Calculated properties

1. GdPd<sub>2</sub>SiGe [No. 63]: DFT-r2SCAN density of states N(E) averaged over approximately E<sub>F</sub> ± 0.4 eV 0.476 states/eV per atom, degree of spin polarisation around E<sub>F</sub> -7.83 %, arithmetic mean of the Voigt and Reuss shear moduli 50.30 GPa, polycrystalline Young's modulus (Hill) 133.5 GPa, maximum zone-centre vibrational frequency of the computational cell 357.2 cm^-1, maximum local spin moment 7.126 Bohr magnetons